formula; space group; method; result; lab value
B2 Co3 Lu1; P6/mmm, No. 191; PBE; "mass density 9.71 g/cc; energy above the lowest-energy combination of other phases -35 meV per atom; energy of cohesion 5.81 eV/atom; electronic density of states at the Fermi level N(E_F) 0.51 per eV per atom"; -
NaAgC2; P4/mmm; r2SCAN; "mass density 3.50 g/cc; energy above the lowest-energy combination of other phases 395 meV per atom; energy of cohesion 4.43 eV/atom"; -
Mn3 N1 Pb1; Pm-3m, No. 221; r2SCAN; "mass density 8.76 g/cc; energy above the lowest-energy combination of other phases 86 meV per atom; energy of cohesion 3.68 eV/atom; electronic density of states at the Fermi level N(E_F) 0.44 per eV per atom"; -
Mn2 Ni3 Sb3 Ti1; Imm2, No. 44; r2SCAN+rVV10; "mass density 7.56 g/cc; energy above the lowest-energy combination of other phases -14 meV per atom; energy of cohesion 4.37 eV/atom; electronic density of states at the Fermi level N(E_F) 0.22 per eV per atom"; -
Ge1 Te1 Zr1; P4/nmm, No. 129; r2SCAN+rVV10; "mass density 7.07 g/cc; energy above the lowest-energy combination of other phases -59 meV per atom; energy of cohesion 5.10 eV/atom; electronic density of states at the Fermi level N(E_F) 0.18 per eV per atom"; density = 7.51 g/cm³ (tetragonal, directly measured, not X-ray)
cobalt ferrite; R3m, No. 160; r2SCAN; "mass density 5.36 g/cc; energy of cohesion 5.16 eV/atom"; CoFe2O4 (spinel, Fd-3m): density = 5.29 g/cm³ (X-ray density)
calcium sulphite; P2₁/m, No. 11; PBE; "mass density 3.03 g/cc; energy above the lowest-energy combination of other phases 85 meV per atom; energy of cohesion 4.97 eV/atom"; -
Fe5 Ni2 O12 Ru1; R32, No. 155; r2SCAN+U; mass density 5.62 g/cc; -
potassium tin triiodide; Cmcm, No. 63; r2SCAN; "mass density 4.29 g/cc; energy above the lowest-energy combination of other phases 0 meV per atom; energy of cohesion 2.58 eV/atom"; -
Be1 F4 Sn1; P4/n, No. 85; r2SCAN+rVV10; "mass density 4.45 g/cc; energy above the lowest-energy combination of other phases 17 meV per atom; energy of cohesion 4.78 eV/atom"; -
Ge1 Li1; P2/m, No. 10; r2SCAN; "mass density 4.25 g/cc; energy above the lowest-energy combination of other phases 51 meV per atom; energy of cohesion 2.98 eV/atom; electronic density of states at the Fermi level N(E_F) 0.23 per eV per atom"; Ge1 Li1 (I41/a): density = 3.75 g/cm³
brannerite-type cadmium metavanadate; -; r2SCAN; "mass density 4.80 g/cc; energy above the lowest-energy combination of other phases -12 meV per atom; energy of cohesion 5.35 eV/atom"; density = 4280 kg/m³, or 4.28 g/cm³
Ti6O11; Imm2; r2SCAN+U; "mass density 3.74 g/cc; energy above the lowest-energy combination of other phases 85 meV per atom"; -
PrRu2Ge2; I4/mmm; PBE; "mass density 8.64 g/cc; energy above the lowest-energy combination of other phases -94 meV per atom; electronic density of states at the Fermi level N(E_F) 0.48 per eV per atom"; -
orthorhombic TiNiSi; Pnma, No. 62; PBE; "mass density 5.64 g/cc; energy above the lowest-energy combination of other phases -83 meV per atom; energy of cohesion 5.72 eV/atom; electronic density of states at the Fermi level N(E_F) 0.15 per eV per atom"; -
Co1 Fe3; P4/mmm, No. 123; PBE; "mass density 8.15 g/cc; energy above the lowest-energy combination of other phases -1 meV per atom; energy of cohesion 4.99 eV/atom; electronic density of states at the Fermi level N(E_F) 0.58 per eV per atom"; -